Calculated properties

At the HSE level, the complex formed by a lanthanum atom occupying a zirconium lattice site and a titanium atom occupying a zirconium lattice site in monoclinic ZrO₂ (most stable configuration of each charge state) (remark: the supercell may bias an open shell's anisotropy; not checked against measurements) shows a P_min (q = -2, E_F at VBM), lowest principal value of the elastic dipole tensor P_ij (P > 0 for expansion) of 9.1 eV, an elastic dipole tensor, middle principal component, q = -2, E_F at VBM, positive if the defect expands the lattice of 13.2 eV and a largest principal value of the elastic dipole tensor in charge state -2 with the Fermi level at the VBM (positive for lattice expansion) of 25.6 eV.

According to DD-r²SCAN, the complex formed by a carbon-on-silicon antisite defect and a sulfur atom occupying a carbon lattice site in 4H-SiC (most stable configuration of each charge state) (remark: not checked against measurements) has a lowest principal elastic dipole moment at charge 0 (positive sign: defect expands the lattice) of -3.8 eV, an intermediate eigenvalue of the elastic dipole tensor in charge state 0 (positive for lattice expansion) of -3.0 eV and a largest principal value of the elastic dipole tensor in charge state 0 (positive for lattice expansion) of 14.3 eV.